Computed values

formula & symmetry & system & theory & remark & result & experimental value \\
\hline
a-InGaZnO4 (cooling rate 3 K/ps) & - & H atom (neighbours Zn at 1.81 Å (which has 4 O), Zn at 1.88 Å (4 O); nearest O at 2.45 and 2.47 Å) with the most spin in its sphere at interstitial H (charge 0; as H on metal; nearest metals Zn at 1.8 Å, Zn at 1.9 Å, In at 2.5 Å, Ga at 2.8 Å and Zn at 3.4 Å) & HSE06 on r²SCAN geometries & a learned potential made the glass; the structure isn't a minimum in HSE06; this form is never the stable one in HSE06 & one-third of the trace of the ¹H hyperfine tensor 938 MHz; smallest-magnitude eigenvalue of the ¹H hyperfine matrix 936 MHz; principal value of A(¹H) with the second-largest magnitude 938 MHz; largest-magnitude principal value of the ¹H hyperfine tensor 940 MHz & - \\
clean molybdenum (110) surface & - & reaction MoCl5 → MoCl4* + Cl* at a full inhibitor layer of CF3COOH (bound by CF3COOH → C2OF3* + O* + ½ H2; 3.9 per nm²), less one molecule per cell,, 1.54 nm² cell & rev-vdW-DF2//r²SCAN+rVV10 & not checked against measurements; the inhibitors move aside, over an unknown barrier & ΔEr for forming the adsorbed products from the non-interacting reactants -1.61 eV & - \\
amorphous HfO2 with 6.7×10¹⁴ OH/cm² & - & reaction FC6H4NH2 → FC6H4NH2* (which only swaps a proton with the surface), 1.19 nm² cell & r²SCAN+rVV10 & not checked against measurements; one patch of a glass that a learned potential made; other bonds change too; the step only swaps a proton, and leaves the molecule whole & ΔEr for forming the adsorbed products from the non-interacting reactants -1.39 eV & - \\
Ti5Ge3 & P6_3/mcm & r2SCAN structure & PBEsol + Boltzmann transport with a constant relaxation time & the same calculation in r2SCAN missed its lab check on Hall coefficients for a constant mean free path; a component's sign depends on the scattering that is assumed & low-field Hall coefficient R0 for H ∥ a at T = 295 K 0.512 ×10⁻¹⁰ m³/C; ordinary Hall coefficient R0 in the low-field limit (T = 295 K, H ∥ c, negative for electrons) 10.0 ×10⁻¹⁰ m³/C; ordinary RH at 295 K (low-field limit, directional average, negative if electron-like) 3.68 ×10⁻¹⁰ m³/C & - \\
α-Al2O3 & - & cobalt interstitial, net spin 2 μB at charge +1 and 1 μB at charge 0 & DD-r²SCAN & one charge is never the lowest (negative U) & mass-weighted atomic displacement between the relaxed +1 and 0 charge states 4.54 amu^½ Å; largest atom displacement on changing charge state, +1/0 0.45 angstrom & - \\
amorphous indium gallium zinc oxide with an atomic ratio of In:Ga:Zn = 1:1:2 & - & O atom (neighbours Ga at 1.83 Å (which has 4 O), Zn at 1.94 Å (4 O), Zn at 1.94 Å (5 O)), defect-free, quenched sample 4, 1 eV broadening, energy scale calibrated to ZnO's measured peak & LAK with a full core hole on r²SCAN geometries & such values missed their lab check; a learned potential made the glass & O K-edge absorption threshold (taken at a cross-section of 0.25 Mb) 532.27 eV; O K-edge absorption centroid position in the 528–548 eV window 538.65 eV; E_peak (O K-edge XAS, peak 1 of 4) 534.0 eV; absorption peak position E_peak at the O K edge (peak 2 of 4) 535.7 eV; energy of the 3rd of 4 absorption maxima at the oxygen K edge 538.0 eV; O K-edge XANES peak energy (peak 4 of 4) 542.6 eV & - \\
amorphous SiO2 with 4.1 OH per nm² & - & reaction O-H* + O-GaEt2* → (O)2GaEt* + C2H6 (later ligand exchange; following O-H* + GaEt3 → O-GaEt2* + C2H6; the grafted Ga is bonded to one O and one OH of the surface), 1.45 nm² cell & ωB97M-V//r²SCAN+rVV10 & not checked against measurements; one patch of a glass that a learned potential made & ΔE_rxn (separated products) -0.26 eV; reaction energy, final state = products on the surface before desorption -0.52 eV; E_des (product) 0.26 eV & - \\
H interstitial in amorphous Ga-Zn-O (Ga:Zn = 1:5) & - & - & r²SCAN & a learned potential made the glass; not checked against measurements & σ(Em,min) over sites, proton hop to another O, q = +1 0.27 eV; site-to-site variation (standard deviation) of the lowest single-step migration energy, H moving among metals at charge -1 0.32 eV & - \\
zincite (ZnO) & - & arsenic-on-oxygen substitution, in its lowest form at each charge & r²SCAN & not checked against measurements & acceptor ionization energy (0/-) 1.17 eV; pressure coefficient of ε(0/-1) − EV -3 meV/GPa; d[EC − ε(0/-1)]/dP 14 meV/GPa & ZnO (P63mc): defect level above the valence band 164 meV (for As, As-related acceptor, deeper of two, photoluminescence) \\
(10-10)-oriented 180° domain wall in LiI with the wurtzite structure & - & the zigzag inversion boundary IDB* & r²SCAN & not checked against measurements & wall energy 23 mJ/m²; Peierls barrier of the domain wall per unit area 55.5 mJ/m²; ΔP between the adjacent domains 43.9 μC/cm² & - \\
bare Cu(111) & - & C atom (in C4H13AlN; bonded to 3 H and N; one of 2 alike) of reacted AlH3(NEtMe2) (split into C4H13AlN (on Cu) and H (on Cu)), coverage 1.14 per nm² & r²SCAN on r²SCAN+rVV10 geometries & other products may be lower; the hole is probably overscreened in this small cell & final-state Bader charge of C, including the core-hole charge -0.81 e; adsorbate Bader electron gain in the core-hole state (overstates charge transfer) 0.53 & - \\
bare (100)-oriented germanium surface with asymmetric dimers in a primitive (2×2) pattern & - & surface Ge atom (bonded to 3 Ge, and to Si of the adsorbate; 0.3 Å below the adsorbate-free surface's top heavy atom) beside the adsorbed product of the step SiMe3(NMe2) → SiMe3* + NMe2*, coverage 0.78 per nm² & PBEsol ΔSCF on r²SCAN+rVV10 geometries & its lab check passed, but had no case like this; a 3p hole stands in for the 3d one; the product may have lower forms & Ge 3d5/2 BE (vs. E_vac of the adsorbate-free surface, one-point calibration to experiment) 33.75 eV; Ge 3d5/2 binding energy shift relative to the substrate peak -0.08 eV & - \\
gaseous InMe2(GeH3) & - & name: (germyl)dimethylindium & ωB97X-D3(BJ) & - & distance from the indium centre to a ligand carbon atom 2.150 angstrom; interatomic distance d(In-Ge) 2.576 angstrom; C–In–C valence angle 121 deg; smallest ∠(C–In–Ge) 119 deg; widest angle at indium between In–C and In–Ge bonds 120 deg & - \\
wurtzite Al0.67Sc0.33N alloyed with Ca and Si at 4.17% and 4.17% of the cation sites, respectively & - & stress-free, one quasi-random Al28Sc16Si2Ca2N48 cell, uniform polarization reversal through the layered hexagonal structure & r²SCAN & not checked against measurements & polarization switching barrier 103.1 meV per formula unit; energy of the switched state relative to the initial state, with the dopant sites unchanged 7.9 meV per formula unit; Psp (half the switching charge along c) 111.5 μC/cm² & - \\
Rh(CO)⁻ + NH3 channel of dissociative attachment to Rh(CO)(NH3) in the gas phase & - & - & r²SCAN-D4//ωB97X-D3(BJ) & not checked against measurements & thermochemical reaction threshold ΔE(0 K) 0.01 eV & - \\
amorphous HfO2 between TaN(001) electrodes & - & Ta atom (bonded to 4 N at 2.14 to 2.27 Å; 0.3 Å outside the electrode's outer plane) in a stack & r²SCAN ΔSCF & atoms' shifts narrowly missed their lab check; one small model of the interface & Ta 4f core-level shift relative to the free TaF5 molecule (solid BE from EF, molecular BE from E_vac) -12.25 eV; Ta 4f CLS vs. mean BE inside the electrode -0.49 eV & - \\